DFT results

Crystal	Symmetry	System	Method	Remark	Surface energy [J/m²]
intermetallic Ti₂WCu₄Al(010) slab	P2₁/m, No. 11	t_film = 8.4 Å	AM05	doubtful: it includes the strain energy of another functional's geometry	2.33